First-principles data

Ru4IrNi2 in P3m1 / HSE06 / density of states within about 0.4 eV of the Fermi energy 0.692 states/eV per atom
1T-TaS2 in P-3m1, Ga substituting for Ta, 1 in 9 / rVV10 / density of states within about 0.4 eV of the Fermi energy 0.436 states/eV per atom